Computed values

Crystal & Space group & Case & Theory & Result & expt. \\
\hline
PtZrP$_{2}$ & P4/nmm, tetragonal & - & r²SCAN & average DOS within approximately ±0.2 eV of the Fermi level 0.469 states/eV per atom & - \\
PtSnWSe$_{6}$ & P3m1, trigonal & at 1 GPa & rev-vdW-DF2 & average DOS within approximately ±0.2 eV of the Fermi level 0.206 states/eV per atom & - \\
LaAgO$_{3}$ & Pm-3m, cubic & - & PW91 & average DOS within approximately ±0.2 eV of the Fermi level 0.173 states/eV per atom & - \\
ilmenite TiFeO$_{3}$ & R-3, rhombohedral & +4.5% shear strain between [1-100] and [0001] & GGA-PBEsol & average DOS within approximately ±0.2 eV of the Fermi level 0.376 states/eV per atom; spin polarisation in the vicinity of the Fermi level -100 %; largest atomic spin magnetic moment 3.534 μ_B; total energy per atom referenced to zero strain 3.167 meV per atom; shearing stress 2.355 GPa & unstrained TiFeO3 (R-3): ordered moment 4 μB (for Fe, approximate, neutron diffraction) \\